DFT results

Q: What does PBE+D3(BJ) give for Na3BiSe3 in P213 (at 2 GPa)?
A: The harmonic mean of the directional hole effective masses is 1.194 m₀.

Task: estimate the PBE result for BaSrPdO3 in Imm2.
Answer: harmonic mean of the directional hole effective masses 2.101 m₀

Task: estimate the rev-vdW-DF2 result for Ge₄SSe₃ in Pm ((001)-plane biaxial strain: +0.5%) (remark: doubtful).
Answer: harmonic mean of the directional hole effective masses 0.510 m₀

Task: estimate the PBE+D3(BJ) result for Ga₃P₂As in Imm2.
Answer: harmonic mean of the directional hole effective masses 0.198 m₀

Task: estimate the r2SCAN result for GeSi2 in P-3m1 (-1% biaxial strain in the (0001) plane).
Answer: harmonic mean of the directional hole effective masses 0.182 m₀, strain energy Es 2.879 meV atom⁻¹ and average in-plane stress (tensile positive) -2.239 GPa

Q: What does optB88-vdW give for La₂GeSiO₇ in Cm (remark: doubtful)?
A: The harmonic mean of the directional hole effective masses is 3.092 m₀.

Task: estimate the PBEsol result for Al₂YLaO₆ in I4̄2m (ε = +1.6% along [100], all other strain components zero).
Answer: harmonic mean of the directional hole effective masses 1.047 m₀, strain energy Es 2.898 meV atom⁻¹ and tension-positive uniaxial stress 5.427 GPa

Q: What does r²SCAN+D4 give for Al₄P₃As in R3m (+1% axial strain in the [112̄0] direction)?
A: The harmonic mean of the directional hole effective masses is 0.400 m₀.

Task: estimate the PBE result for SnGeSi₄N₈ in Pm ((001)-plane biaxial strain: -1%) (remark: doubtful).
Answer: harmonic mean of the directional hole effective masses 1.944 m₀

Task: estimate the r²SCAN+D3(BJ) result for SnSiO₄ in Cmmm (shear strain of +6.75% between the [001] and [010] directions).
Answer: harmonic mean of the directional hole effective masses 1.351 m₀, strain energy Es 12.12 meV atom⁻¹ and shearing stress (τ) 5.880 GPa

Task: estimate the RPBE result for Ti₂ZrBa₃O₉ in Pmm2 (at 4 GPa) (remark: doubtful).
Answer: harmonic mean of the directional hole effective masses 1.326 m₀

Q: What does mBJ give for Al₂Ga₂SiO₈ in Cm?
A: The harmonic mean of the directional hole effective masses is 4.195 m₀.

Task: estimate the MS2 result for MoWO₄ in P6̄m2 ((0001)-plane biaxial strain: -1%).
Answer: harmonic mean of the directional hole effective masses 0.532 m₀

Q: What does PBE give for Al₂Y₃BN₆ in P3m1 (keeping the In₃Al₂BN₆ lattice)?
A: The harmonic mean of the directional hole effective masses is 1.339 m₀.

Task: estimate the PBE result for Sc₂BiLaO₆ in P3̄m1.
Answer: harmonic mean of the directional hole effective masses 1.661 m₀

Q: What does PBEsol give for GeHf2N4 in R3m?
A: The harmonic mean of the directional hole effective masses is 0.847 m₀.